Simulation summary

ordered CsCl$_{0.25}$Br$_{0.75}$ in Cmmm | DFT-PBE | volume: 41.1 Å³ per atom
Sn2S3Te in P3m1 | PBE+D3(BJ) | lattice constant a: 3.750 Å | lattice constant c: 11.98 Å | density: 5.248 g/cm³ | mean distance to the nearest neighbour: 2.661 Å
orthorhombic SiS$_{2}$ in Ibam, biaxial ε$_{∥}$ = +2.4%, (001) plane | r2SCAN+D4 | electron effective mass: 0.88 electron masses
ordered Hg$_{0.5}$Zn$_{0.5}$S$_{0.5}$Te$_{0.5}$ in P3m1 | PBE+D4 | formation energy: -0.34 eV per atom
InScO$_{3}$ in P6$_{3}$/mmc | DFT-PBEsol | volume: 12.7 Å³ per atom
4H-SrMnO$_{3}$ | MACE-MPA-0 (machine-learned potential) (remark: not the ground state) | energy relative to the C2221 structure: 7.76 meV/atom
La2NP in R-3m | PET-MAD-S 1.6 (machine-learned potential) | lowest optical phonon at the zone centre (negative if imaginary): 83.50 cm⁻¹
LiGaCl$_{4}$ in C2/m, +3% uniaxial deformation along [010] | PET-OMat-S+D3(BJ) (machine-learned potential) | volume: 21.4 Å³ per atom